Simulation summary

When Al5PAs4 in Cm is calculated with PET-OMat-S+D3(BJ) (machine-learned potential), the formation energy is -0.44 eV/atom. We ran SevenNet-l3i5 (machine-learned potential) on AuGaSe₂ in P3m1 and found that its formation energy is -0.25 eV/atom. When ScPb₂NbO₆ in Amm2 is calculated with PBE, the formation energy is -2.32 eV/atom. We ran r2SCAN on SrCa₂Pd₃O₆ in Cmmm (remark: doubtful: it includes the strain energy of another functional's geometry) and found that its formation energy is -1.80 eV/atom. When WSnSe2Te2 in P3m1 is calculated with rVV10, the formation energy is -0.06 eV/atom. When Si₃As₄ in P6₃/m is calculated with PET-OMat-S (machine-learned potential), the formation energy is 0.21 eV/atom. We ran PET-OMAD-S (machine-learned potential) on Li₂Pb₅ in P4/mbm and found that its formation energy is -0.12 eV/atom. We ran WC on MnRu₃ in Pmmm (remark: doubtful: it includes the strain energy of another functional's geometry) and found that its formation energy is 0.11 eV/atom.